Computed values

Q: What does HSE06 hybrid DFT give for orthorhombic TlFe$_2$Se$_2$ [Cmcm]?
A: The calculated bandgap is 1.01 eV.

Task: estimate the HSE06 hybrid DFT result for trigonal YInTe$_2$ [P3m1].
Answer: calculated bandgap 1.02 eV